Calculated properties

transition-state theory on r²SCAN+rVV10 (no better than guessing on published processes) run on pristine Mo(110) compared to a-SiO2 with a surface OH density of 4.1 per nm², initial uptake of MoCl5 after the inhibitor trichloro(propyl)silane (100 Pa; a full layer wherever it stays), precursor partial pressure 10 Pa (remark: this method missed its lab check on sticking probabilities; first steps on ideal surfaces, not a film's selectivity; one patch of a glass that a learned potential made; the limits are for a further step that takes 1 s or no time; the slab has a lower form; this approach missed its lab check on selectivity; uptake on Mo(110) is rough; uptake on SiO2 may be too low) finished: lower bound on log10(r_uptake on Mo(110) / r_uptake on SiO2) at 400 °C = 0.3, upper limit of log10 of the uptake rate on Mo(110) over that on SiO2 at 400 °C = 1.8